{"formula": "orthorhombic AgF2", "xc": "r2SCAN", "mean Bader basin volume (Ag) [Å³]": 15.4, "mean Bader basin volume (F) [Å³]": 13.2}
{"formula": "FePt2Au", "sg": "R-3m", "xc": "r2SCAN", "elastic constant (C11) [GPa]": 312, "elastic constant (C12) [GPa]": 155, "elastic constant (C13) [GPa]": 150, "elastic constant (C33) [GPa]": 258, "elastic constant (C44) [GPa]": 30.9, "elastic constant (C14) [GPa]": 10.3}
{"formula": "Hg2In2PaI6", "sg": "C2/m", "xc": "r2SCAN+rVV10", "mean Bader basin volume (Hg) [Å³]": 42.2, "mean Bader basin volume (In) [Å³]": 33.5, "mean Bader basin volume (Pa) [Å³]": 22.5, "mean Bader basin volume (I) [Å³]": 47.9}
{"formula": "Ac2NiNpO8", "sg": "P-1", "xc": "HSE06", "theoretical band gap [eV]": 2.46}